DFT results

Within MACE-MPA-0 (machine-learned potential), TaRh3 (#139) is found to have a polycrystalline shear modulus in the Voigt-Reuss-Hill approximation of 126.6 GPa, a Young's modulus (Voigt–Reuss–Hill average) of 327.8 GPa, an elastic stiffness constant C11 of 389.9 GPa, an elastic stiffness constant C12 of 221.7 GPa, an elastic stiffness constant C13 of 198.5 GPa and an elastic stiffness constant C33 of 376.0 GPa.
ZrPo (#194) was studied in PBEsol, where its polycrystalline shear modulus in the Voigt-Reuss-Hill approximation equals 51.62 GPa, its Young's modulus (Voigt–Reuss–Hill average) equals 129.2 GPa, its elastic stiffness constant C11 equals 133.9 GPa, its elastic stiffness constant C12 equals 42.93 GPa, its elastic stiffness constant C13 equals 69.37 GPa and its elastic stiffness constant C33 equals 160.9 GPa.
Within PBEsol, B4P3Sb (#38) is found to have a polycrystalline shear modulus in the Voigt-Reuss-Hill approximation of 130.0 GPa, a Young's modulus (Voigt–Reuss–Hill average) of 301.1 GPa, a Poisson's ratio νH in the Hill approximation of 0.158, an empirical-model Hv of 19.63 GPa and a polycrystalline longitudinal elastic wave velocity vl of 8.835 km s⁻¹.
Within r²SCAN+D3(BJ), C3H3IN2O3 (#11) is found to have a polycrystalline shear modulus in the Voigt-Reuss-Hill approximation of 5.41 GPa, a Young's modulus (Voigt–Reuss–Hill average) of 13.96 GPa and a Poisson's ratio νH in the Hill approximation of 0.289.
Within MACE-MPA-0 (machine-learned potential), MgGaAlS3Se (#9) is found to have a polycrystalline shear modulus in the Voigt-Reuss-Hill approximation of 19.25 GPa, a Young's modulus (Voigt–Reuss–Hill average) of 49.30 GPa, a Γ-point frequency of the computational cell's topmost phonon branch of 474.9 cm⁻¹, an energy difference ΔE with respect to the P1 ordered configuration of 33.74 meV atom⁻¹, a Poisson's ratio νH in the Hill approximation of 0.280 and a polycrystalline longitudinal elastic wave velocity vl of 4.606 km s⁻¹.
ordered Ba0.5Sr0.5F (#166) was studied in LDA, where its polycrystalline shear modulus in the Voigt-Reuss-Hill approximation equals 19.07 GPa, its Young's modulus (Voigt–Reuss–Hill average) equals 51.26 GPa, its elastic stiffness constant C11 equals 85.89 GPa, its elastic stiffness constant C12 equals 43.22 GPa, its elastic stiffness constant C13 equals 37.28 GPa and its elastic stiffness constant C33 equals 86.76 GPa.
ordered Mg0.75Hg0.25S (#215) was studied in optB88-vdW, where its polycrystalline shear modulus in the Voigt-Reuss-Hill approximation equals 18.02 GPa, its Young's modulus (Voigt–Reuss–Hill average) equals 48.89 GPa, its elastic stiffness constant C11 equals 69.80 GPa, its elastic stiffness constant C12 equals 50.08 GPa and its elastic stiffness constant C44 equals 26.98 GPa.
Zr3GeP (#2) was studied in PET-OMAD-S (machine-learned potential), where its polycrystalline shear modulus in the Voigt-Reuss-Hill approximation equals 42.61 GPa, its Young's modulus (Voigt–Reuss–Hill average) equals 113.8 GPa, its Γ-point frequency of the computational cell's topmost phonon branch equals 461.5 cm⁻¹, its energy difference ΔE with respect to the Cmcm ordered configuration equals 109.6 meV atom⁻¹, its Poisson's ratio νH in the Hill approximation equals 0.335 and its polycrystalline longitudinal elastic wave velocity vl equals 5.194 km s⁻¹.
SrBi2O4 (#166) was studied in LDA, where its polycrystalline shear modulus in the Voigt-Reuss-Hill approximation equals 15.32 GPa, its Young's modulus (Voigt–Reuss–Hill average) equals 43.23 GPa, its elastic stiffness constant C11 equals 146.8 GPa, its elastic stiffness constant C12 equals 118.8 GPa and its elastic stiffness constant C13 equals 46.23 GPa.
Co7Ni2 (#162) was studied in MACE-MPA-0 (machine-learned potential), where its polycrystalline shear modulus in the Voigt-Reuss-Hill approximation equals 108.8 GPa, its Young's modulus (Voigt–Reuss–Hill average) equals 277.9 GPa, its elastic stiffness constant C11 equals 381.6 GPa, its elastic stiffness constant C12 equals 138.0 GPa, its elastic stiffness constant C13 equals 111.1 GPa and its elastic stiffness constant C33 equals 393.6 GPa.
AuInGeSe4 (#82) was studied in PET-OMat-S (machine-learned potential), where its polycrystalline shear modulus in the Voigt-Reuss-Hill approximation equals 18.85 GPa, its Young's modulus (Voigt–Reuss–Hill average) equals 46.41 GPa, its elastic stiffness constant C11 equals 45.99 GPa, its elastic stiffness constant C12 equals 24.68 GPa, its elastic stiffness constant C13 equals 18.21 GPa and its elastic stiffness constant C33 equals 45.17 GPa.
Within PET-OMAD-S+D3(BJ) (machine-learned potential), K2Li2HfTe4 (#12) is found to have a polycrystalline shear modulus in the Voigt-Reuss-Hill approximation of 18.91 GPa, a Young's modulus (Voigt–Reuss–Hill average) of 47.09 GPa, a Poisson's ratio νH in the Hill approximation of 0.245, a polycrystalline longitudinal elastic wave velocity vl of 3.236 km s⁻¹, a S-wave velocity of the polycrystalline material of 1.881 km s⁻¹ and a Debye temperature ΘD from the average sound velocity of 207.2 K.
Within PET-OMat-S (machine-learned potential), Ti3Nb3Pd2 (#155) is found to have a polycrystalline shear modulus in the Voigt-Reuss-Hill approximation of 65.67 GPa, a Young's modulus (Voigt–Reuss–Hill average) of 172.2 GPa, an elastic stiffness constant C11 of 236.1 GPa, an elastic stiffness constant C12 of 104.8 GPa, an elastic stiffness constant C13 of 117.2 GPa and an elastic stiffness constant C33 of 218.4 GPa.
Within PBEsol, NaLiZnS2 (#156) is found to have a polycrystalline shear modulus in the Voigt-Reuss-Hill approximation of 25.51 GPa, a Young's modulus (Voigt–Reuss–Hill average) of 63.97 GPa, a Poisson's ratio νH in the Hill approximation of 0.254, a polycrystalline longitudinal elastic wave velocity vl of 5.116 km s⁻¹, a S-wave velocity of the polycrystalline material of 2.938 km s⁻¹ and a Debye temperature ΘD from the average sound velocity of 371.3 K.
CuAgNi2Al2 (#38) was studied in MACE-MPA-0 (machine-learned potential) (remark: doubtful: it relaxed to a cell whose proportions differ from the given one's by over 8%), where its polycrystalline shear modulus in the Voigt-Reuss-Hill approximation equals 32.60 GPa, its Young's modulus (Voigt–Reuss–Hill average) equals 90.54 GPa, its Poisson's ratio νH in the Hill approximation equals 0.389, its polycrystalline longitudinal elastic wave velocity vl equals 4.974 km s⁻¹, its S-wave velocity of the polycrystalline material equals 2.123 km s⁻¹ and its Debye temperature ΘD from the average sound velocity equals 302.9 K.
NaCuSe (#194) was studied in BEEF-vdW, where its polycrystalline shear modulus in the Voigt-Reuss-Hill approximation equals 20.25 GPa, its Young's modulus (Voigt–Reuss–Hill average) equals 52.05 GPa, its elastic stiffness constant C11 equals 108.0 GPa, its elastic stiffness constant C12 equals 50.74 GPa, its elastic stiffness constant C13 equals 15.21 GPa and its elastic stiffness constant C33 equals 41.69 GPa.
ordered Al0.5Ga0.5P0.25As0.75 (#216) was studied in PET-OMAD-S (machine-learned potential), where its polycrystalline shear modulus in the Voigt-Reuss-Hill approximation equals 37.55 GPa, its Young's modulus (Voigt–Reuss–Hill average) equals 95.26 GPa, its elastic stiffness constant C11 equals 101.6 GPa, its elastic stiffness constant C12 equals 52.02 GPa, its elastic stiffness constant C44 equals 49.63 GPa and its Poisson's ratio νH in the Hill approximation equals 0.268.
Within WC, half-Heusler HfNiSn (#216) is found to have a polycrystalline shear modulus in the Voigt-Reuss-Hill approximation of 83.74 GPa, a Young's modulus (Voigt–Reuss–Hill average) of 209.6 GPa, an elastic stiffness constant C11 of 263.1 GPa, an elastic stiffness constant C12 of 79.13 GPa and an elastic stiffness constant C44 of 78.65 GPa. Measurements on HfNiSn (F-43m) find a shear modulus of 65.9 GPa (half-Heusler, isotropic polycrystal, printed as c44, RUS) and a Young's modulus of 161.1 GPa (half-Heusler, polycrystal, hot-pressed, RUS).
Within PET-MAD-S 1.6 (machine-learned potential), Pd2AuTl (#131) (remark: doubtful: it relaxed to a cell whose proportions differ from the given one's by over 8%) is found to have a polycrystalline shear modulus in the Voigt-Reuss-Hill approximation of 17.34 GPa, a Young's modulus (Voigt–Reuss–Hill average) of 49.65 GPa, a Γ-point frequency of the computational cell's topmost phonon branch of 158.3 cm⁻¹, an energy difference ΔE with respect to the Fm-3m ordered configuration of 55.29 meV atom⁻¹ and a Poisson's ratio νH in the Hill approximation of 0.431.
HgMg3S3Te (R3m) was studied in PET-MAD-S 1.6 (machine-learned potential), where its polycrystalline shear modulus in the Voigt-Reuss-Hill approximation equals 18.39 GPa, its Young's modulus (Voigt–Reuss–Hill average) equals 49.28 GPa, its elastic stiffness constant C11 equals 79.36 GPa, its elastic stiffness constant C12 equals 37.93 GPa, its elastic stiffness constant C13 equals 34.30 GPa and its elastic stiffness constant C33 equals 89.89 GPa.
Within PET-OMAD-S (machine-learned potential), V2W2Mo3 (#12) is found to have a polycrystalline shear modulus in the Voigt-Reuss-Hill approximation of 89.41 GPa, a Young's modulus (Voigt–Reuss–Hill average) of 239.5 GPa, a Poisson's ratio νH in the Hill approximation of 0.339, a polycrystalline longitudinal elastic wave velocity vl of 5.498 km s⁻¹, a S-wave velocity of the polycrystalline material of 2.711 km s⁻¹ and a Debye temperature ΘD from the average sound velocity of 369.4 K.
Within EAM (force field), TiFe3Al2 (#123) is found to have a polycrystalline shear modulus in the Voigt-Reuss-Hill approximation of 35.60 GPa, a Young's modulus (Voigt–Reuss–Hill average) of 93.94 GPa, an elastic stiffness constant C11 of 121.2 GPa, an elastic stiffness constant C12 of 78.05 GPa, an elastic stiffness constant C13 of 78.51 GPa and an elastic stiffness constant C33 of 87.25 GPa.
Within PET-MAD-S 1.6 (machine-learned potential), RbGeCl3 (#63) is found to have a polycrystalline shear modulus in the Voigt-Reuss-Hill approximation of 12.05 GPa, a Young's modulus (Voigt–Reuss–Hill average) of 31.22 GPa, a structural energy difference relative to the R-3 form of 27.00 meV atom⁻¹, a Poisson's ratio νH in the Hill approximation of 0.295, a polycrystalline longitudinal elastic wave velocity vl of 3.621 km s⁻¹ and a S-wave velocity of the polycrystalline material of 1.952 km s⁻¹.
YNi7Al4 (#6) was studied in MACE-MPA-0 (machine-learned potential), where its polycrystalline shear modulus in the Voigt-Reuss-Hill approximation equals 42.24 GPa, its Young's modulus (Voigt–Reuss–Hill average) equals 113.3 GPa, its Poisson's ratio νH in the Hill approximation equals 0.342, its polycrystalline longitudinal elastic wave velocity vl equals 5.274 km s⁻¹, its S-wave velocity of the polycrystalline material equals 2.587 km s⁻¹ and its Debye temperature ΘD from the average sound velocity equals 364.9 K.